First-principles data

With PBEsol, we obtain for the neutral La vacancy (V_La) in LaAs₅ (P2₁/m, no. 11) (simulation box of 36 atoms) a density of states within about 0.4 eV of the Fermi level of 0.294 states/eV per atom. With rMS-RPBEl, we obtain for Pt3Al (P4/mbm) a density of states within about 0.4 eV of the Fermi level of 0.520 states/eV per atom. Calculations on Sn incorporated on the Zn sublattice (Sn_Zn) in MgRhZn (I4mm, no. 107) (sublattice concentration 1/9) with PBEsol yield a density of states within about 0.4 eV of the Fermi level of 0.318 states/eV per atom. Calculations on Hf₅S₆Te₄ (P3m1, no. 156) with HSE06+D3(BJ) (remark: doubtful: the average over energy may be far from the value at the Fermi level itself, and can even change the other way) yield a density of states within about 0.4 eV of the Fermi level of 0.139 states/eV per atom. Calculations on a neutral Ta-on-W antisite (next to 3 Mo, 4 Ta and 1 W) in Ta3W4Mo2 (P-3m1) (36-atom cell) with HISS yield a density of states within about 0.4 eV of the Fermi level of 0.462 states/eV per atom. With r²SCAN-L, we obtain for Ca6AlFeO2 (Fm-3m) a density of states within about 0.4 eV of the Fermi level of 0.757 states/eV per atom, a spin polarisation near the Fermi level of -67.80 %, a largest spin moment on one atom of 2.636 μB and an energy of mixing from Ca3AlO and Ca3FeO in the Pm-3m structure of -29.54 meV/atom. Calculations on the neutral Rh vacancy (V_Rh) in Y₂Rh₃Cu (R-3m, no. 166) (simulation box of 24 atoms) with PBEsol yield a density of states within about 0.4 eV of the Fermi level of 0.735 states/eV per atom. Calculations on I incorporated on the Te sublattice (I_Te) in Zr₆RuTe₂ (P31m, no. 157) (sublattice concentration 1/6) with r2SCAN yield a density of states within about 0.4 eV of the Fermi level of 0.733 states/eV per atom.